compound  space group  system  functional  remark  result
SnGeCO₆  P312  -  LAK  -  formation enthalpy -0.96 eV atom⁻¹
Nb₂ZnC  P6₃/mmc  biaxially strained by -1% in the (10-10) plane  WC  -  calculated energy gap 0.00 eV
CaCuTeF  P4/nmm  biaxially strained by -0.75% in the (001) plane  LDA  -  elastic strain energy 0.629 meV/atom; mean in-plane stress (negative in compression) -0.777 GPa
La₂Co₂GeSi  P4mm  -  r2SCAN  without LO-TO splitting  highest-frequency Γ mode without LO–TO splitting 330 cm^-1
Ag₂HfSeTe₂  Cmc2₁  -  r2SCAN  doubtful  hole effective mass (harmonic mean over directions) 0.622 m0
YSc₂Al₂N₅  Cm  -  PET-OMAD-S+D3(BJ) (machine-learned potential)  -  formation enthalpy -1.73 eV atom⁻¹
ScZrRuFe  F-43m  -2.25% biaxial strain in the (001) plane  LAK  -  density of states within about 0.2 eV of the Fermi energy 0.437 states/eV per atom; Fermi velocity averaged over the Fermi surface 6.166 10⁵ m/s
H₂Cl₃  Fdd2  -  LDA  -  cell volume per atom 16.9 Å³ per atom
Ti₂NiAg  P4/mmm  -  rSCAN  -  cell volume per atom 14.9 Å³ per atom
Ca4LaYN4  P2/m  -  r²SCAN+SOC  -  density of states within about 0.4 eV of the Fermi energy 0.159 states/eV per atom
Al₂PSb  R3m  +1.5% axial strain in the [0001] direction  HSE06  -  cell volume per atom 24.9 Å³ per atom
Au₂GaBS₄  I-4  -  r2SCAN  doubtful  orientationally averaged electronic relative permittivity εr,∞ 9.017; directionally averaged long-wavelength refractive index 3.003